## gas-phase proton-transfer reaction WOCl4 + CH3CH2OH → WO(CH3CH2O)Cl3 + HCl
PW6B95-D3(BJ)//ωB97X-D3(BJ) results
remark: the same calculation in ωB97M-V missed its lab check on transition metals' reaction enthalpies
reaction enthalpy at 298 K: -34.1 kJ/mol

## clean anatase TiO2(101), Xe atom (no bond to the surface) of reacted XeF2 (split into Xe (with no bond to the surface) and 2 × F (on Ti)), coverage 0.86 per nm²
r²SCAN ΔSCF on r²SCAN+rVV10 geometries results
remark: not checked against measurements; other products may be lower
core-level Xe 3d5/2 binding-energy shift (relative to Xe bonded to 2 F in gaseous XeF2): -4.81 eV
initial-state part of the Xe 3d5/2 shift (relative to Xe bonded to 2 F in gaseous XeF2): -3.93 eV
final-state (screening) part of the Xe 3d5/2 shift (relative to Xe bonded to 2 F in gaseous XeF2): -0.88 eV

## cubic Y2O3 [Ia-3], complex formed by substitutional Zr on the Y site and substitutional Zr on the Y site (ZrY–ZrY), charge 0, on the Y site with 6 O at 2.25 to 2.33 Å
r²SCAN results
Bader charge of O (one atom 3.7 Å from the defect's centre): -1.46 e
Bader charge of O (one atom 3.9 Å from the defect's centre): -1.45 e
Bader charge of Y (mean over 2 atoms 4.0 Å from the defect's centre): 2.20 e
Bader charge of O (one atom 4.4 Å from the defect's centre): -1.45 e

## oxygen vacancy in amorphous In–Ga–O (In:Ga = 3:1), 180-atom sample no. 5
HISS results
remark: a learned potential made the glass; not checked against measurements; corrected for the glass's own relaxation
long-range migration barrier from the deepest site (charge +2): 1.66 eV

## CH3NCH2 adsorbed on the Pt (111) facet
rev-vdW-DF2 results
zero-point energy change on adsorption: 0.07 eV
net Bader charge on the adsorbate: -0.10 e
work function change on adsorption (one adsorbate per 1.29 nm²): -0.76 eV
highest harmonic wavenumber of the adsorbate: 3000 cm-1

## bare m-ZrO2(001) surface, ordered monolayer of the carboxylic acid C13H26O2 (R-COOH → RCOO* + H*, R = dodecyl, H* on a surface anion), 2.48 molecules per nm², 2 per cell
BEEF-vdW on rev-vdW-DF2 geometries results
remark: this kind of calculation missed its lab check; such changes were mostly too negative; the surface may rebuild to a lower form; includes a rearrangement of the surface
change in work function on coating (the step in the vacuum level, with no band bending): -1.16 eV

## Ir1 Si1 [Pnma], vacancy-mediated migration of Co, on Si's site, paired with a vacancy of Si, axes b < a < c
r²SCAN results
remark: this method missed its lab check; an upper bound
activation energy of diffusion at a fixed vacancy concentration: 0.51 eV

## a-Ga-Zn-O (cation ratio Ga:Zn = 1:1), Zn atom (bonded to 4 O; 3.90 Å from the defect) at an O vacancy (charge +2; the missing O was bonded to 2 Ga and 1 Zn; nearest metals Zn at 2.5 Å, Ga at 2.9 Å, Ga at 2.9 Å, Zn at 2.9 Å and Ga at 3.1 Å)
HSE06 on r²SCAN geometries results
remark: such values missed their lab check; a learned potential made the glass; includes a lasting rearrangement of the glass
quadrupole coupling C_Q of ⁶⁷Zn: 35.7 MHz